DFT results

[DFT-HSE06] h-BN, Al(B)–B(N) center, at the measured lattice, charge +1, spin 1/2, about Cs symmetry, nucleus: B with 2 N at 1.40 to 1.46 Å and 1 B at 1.60 Å, 1.6 Å from the atom with the most spin, mean of 2 alike (remark: in a test radical the isotropic part was over 25% off the all-electron value): ¹¹B isotropic HFCC = -20.3 MHz, axial part b of the boron-11 hyperfine tensor (where A∥ = a + 2b) = 2.46 MHz